Calculated properties

TaCa$_3$N$_3$ in Cmcm, (0 0 1) face, 7.6 Å film / HSE06 / mean nearest-neighbour distance: 2.149 angstrom / slab thickness d between the centres of the outermost atoms: 5.340 angstrom / shortest interatomic distance: 1.925 angstrom
NiAu8 in I4/mmm / EAM (force field) (remark: without LO-TO splitting) / highest Γ-point phonon frequency: 142 cm^-1